1. PdBe₂S₃ in P4₂/mmc: hybrid DFT (HSE06) calculated E_g (direct) 2.57 eV, density 3.88 g/cm³, energy above the convex hull of competing phases 9 meV/atom
2. OsRuSi₂ in P2₁: hybrid DFT (HSE06) calculated E_g (direct) 0.92 eV